First-principles data

compound  theory  Si-F distance (reacting bond in the first reactant) [Å]  Si-F Mayer bond order (reacting bond in the first reactant)  Hirshfeld charge on the Si in the first reactant [e]  Si-H distance (reacting bond in the second reactant) [Å]  Si-H Mayer bond order (reacting bond in the second reactant)  Hirshfeld charge on the Si in the second reactant [e]
reaction of gaseous SiH$_2$F$_2$ with SiH$_4$ to give two molecules of SiH$_3$F  ωB97X-D3(BJ)  1.59  1.12  0.53  1.48  0.96  0.29